{"compound": "stannite CdCu2SiTe4", "system": "Ru incorporated on the Cd sublattice (Ru(Cd)), 1 in 4", "method": "r2SCAN", "lattice constant a [Å]": 6.120, "lattice constant c [Å]": 11.73, "mean distance from the doped site to its 4 nearest neighbours [Å]": 2.576, "change in volume per atom [%]": -1.912}
{"compound": "Y3Pt2Zn9", "space_group": "C2/m", "method": "r2SCAN", "lattice constant a [Å]": 13.64, "lattice constant b [Å]": 8.853, "lattice constant c [Å]": 4.229}
{"compound": "Ba2OTe", "space_group": "P4/nmm", "system": "Sb incorporated on the Te sublattice (Sb(Te)), 12.5% Sb", "method": "r2SCAN", "lattice constant a [Å]": 5.088, "lattice constant c [Å]": 10.01, "mean distance from the doped site to its 14 nearest neighbours [Å]": 3.886, "change in volume per atom [%]": 0.232}
{"compound": "Ge2PdYZn", "space_group": "I-4m2", "system": "Al incorporated on the Ge sublattice (Al(Ge)), 1 in 10", "method": "r2SCAN", "lattice constant a [Å]": 4.082, "lattice constant c [Å]": 10.78, "mean distance from the doped site to its 5 nearest neighbours [Å]": 2.462, "change in volume per atom [%]": -0.064}